| Crystal | Case | Method | Remark | E$_a$,app (from the gas-phase reactant) [eV] |
|---|---|---|---|---|
| surface reaction CH$_3$OH* → CH$_3$O* + H* on the (211) face of iridium at an initial methylcyclopentadienyl (MeCp) coverage of 1.6 nm⁻² | cell cross-section 1.82 nm^2 | rev-vdW-DF2 | this method missed its lab check on clean surfaces' barriers; any barrier to entering the layer is left out | -0.35 |
| surface reaction HCOOH_ads → CHOH_ads + O_ads on Mo(110) with 1.8 × 10¹⁴ cm⁻² of preadsorbed CH$_2$CHCHCH$_2$ | cell cross-section 1.12 nm^2 | optB88-vdW//rev-vdW-DF2 | the same calculation in rev-vdW-DF2 missed its lab check on clean surfaces' barriers; the layer has a lower arrangement that the search missed; the barrier may be too high, as the path starts above the reactants' lowest state; any barrier to entering the layer is left out | -1.27 |
| reaction Ru(C2H5)Cp(CO)2* → Ru(C2H5)Cp(CO)* + CO* on Ru(10-15) precovered with 8.9 CO per nm² | cell cross-section 1.69 nm^2 | rev-vdW-DF2 | this method missed its lab check on clean surfaces' barriers; any barrier to entering the layer is left out | -1.54 |